With r2SCAN meta-GGA, we obtain for an In atom (bonded to 6 O at 2.07 to 2.40 Å) in amorphous mixed oxide of indium, gallium and zinc in the atomic proportions 2:1:2 (non-defective cell, melt-quench realization 7) (remark: such values missed their lab check, which had only other elements; a learned potential made the glass) a quadrupole coupling C_Q of ¹¹⁵In of 305 MHz and a field-gradient asymmetry η of 0.69. Calculations on an In atom (bonded to 6 O; 2.88 Å from the defect) at interstitial H (charge +1; as a hydroxyl; nearest metals Zn at 2.4 Å, Zn at 2.4 Å, Zn at 2.5 Å, Zn at 2.8 Å and Zn at 2.8 Å) in amorphous In-Zn oxide (In:Zn = 1:5) with LAK on r²SCAN geometries (remark: such values missed their lab check, which had only other elements; a learned potential made the glass) yield a quadrupole coupling C_Q of ¹¹⁵In of -148 MHz. With HSE06 on r²SCAN geometries, we obtain for an In atom (with a share of the trapped electrons; neighbours O at 2.16, 2.21 and 2.30 Å; nearest metal Ga at 2.99 Å; 3.71 Å from the defect) at interstitial H (charge -1; as a hydroxyl; nearest metals Ga at 2.4 Å, Ga at 2.7 Å, In at 2.8 Å, In at 3.0 Å and Ga at 3.1 Å) in amorphous mixed oxide of indium, gallium and zinc in the atomic proportions 1:4:1 (remark: such values missed their lab check, which had only other elements; a learned potential made the glass; metals trap two of the electrons, and in HSE06 such forms are almost never as stable as charge +1) a quadrupole coupling C_Q of ¹¹⁵In of -386 MHz and a field-gradient asymmetry η of 0.65. With HSE06 on r²SCAN geometries, we obtain for an In atom (bonded to 4 O; to 5 O without the defect; 2.31 Å from the defect) at an O vacancy (charge +2; the missing O was bonded to 2 In and 2 Zn; nearest metals Zn at 2.1 Å, In at 2.2 Å, In at 2.3 Å, Zn at 2.4 Å and Zn at 3.2 Å) in amorphous In-Ga-Zn oxide (In:Ga:Zn = 5:1:6) (remark: such values missed their lab check, which had only other elements; a learned potential made the glass) a quadrupole coupling C_Q of ¹¹⁵In of -230 MHz. Calculations on an In atom (bonded to 5 O; to 6 O without the defect; 2.64 Å from the defect) at an O vacancy holding one H (charge +1; as H on metal; the missing O was bonded to 3 In and 1 Ga; nearest metals Ga at 1.9 Å, In at 2.3 Å, In at 2.6 Å, In at 2.7 Å and Ga at 3.6 Å) in a-InGaO (In:Ga = 1:1) with LAK on r²SCAN geometries (remark: such values missed their lab check, which had only other elements; a learned potential made the glass) yield a quadrupole coupling C_Q of ¹¹⁵In of 196 MHz. Calculations on an In atom (bonded to 5 O; 3.11 Å from the defect) at an O vacancy (charge 0; the missing O was bonded to 2 In and 1 Zn; nearest metals In at 1.7 Å, In at 2.2 Å, Zn at 2.4 Å, In at 3.0 Å and In at 3.1 Å) in amorphous mixed oxide of indium, gallium and zinc in the atomic proportions 2:1:3 with HSE06 on r²SCAN geometries (remark: such values missed their lab check, which had only other elements; a learned potential made the glass) yield a quadrupole coupling C_Q of ¹¹⁵In of -309 MHz. With HSE06 on r²SCAN geometries, we obtain for an In atom (bonded to 4 O and 1 H; to 5 O without the defect; 2.00 Å from the defect) at an O vacancy holding one H (charge -1; as H on metal; the missing O was bonded to 2 In, 1 Ga and 1 Zn; nearest metals Ga at 2.1 Å, In at 2.2 Å, Zn at 2.2 Å, In at 2.4 Å and Zn at 3.2 Å) in amorphous mixed oxide of indium, gallium and zinc in the atomic proportions 1:3:2 (remark: such values missed their lab check, which had only other elements; a learned potential made the glass; it may ionize in a larger cell; metals trap two of the electrons, and in HSE06 such forms are almost never as stable as charge +1) a quadrupole coupling C_Q of ¹¹⁵In of 268 MHz. With HSE06 on r²SCAN geometries, we obtain for an In atom (bonded to 5 O; to 4 O without the defect; 3.46 Å from the defect) at an O vacancy holding one H (charge -1; as H on metal; the missing O was bonded to 3 In and 1 Zn; nearest metals Zn at 2.1 Å, In at 2.3 Å, In at 2.5 Å, In at 2.5 Å and In at 2.8 Å) in amorphous InGaZnO4 of low density (5.53 g/cm³) (remark: such values missed their lab check, which had only other elements; a learned potential made the glass; it may ionize in a larger cell; metals trap two of the electrons, and in HSE06 such forms are almost never as stable as charge +1) a quadrupole coupling C_Q of ¹¹⁵In of -190 MHz.